Calculated properties

1. RbHS (space group R3m), (11-20) surface, 15.5 Å film: optB86b-vdW electron affinity χ 2.0 eV
2. Ga3Al2P4Sb (space group Imm2), (010) surface plane, d_slab = 4.0 Å: MVS electron affinity χ 3.5 eV
3. BaMg2As2 (space group I4/mmm), (100) surface plane, d_slab = 4.3 Å: DFT-r2SCAN electron affinity χ 2.3 eV
4. MgZn2S2Se (space group Imm2), (100) surface, 5.8 Å film: DFT-r2SCAN electron affinity χ 3.2 eV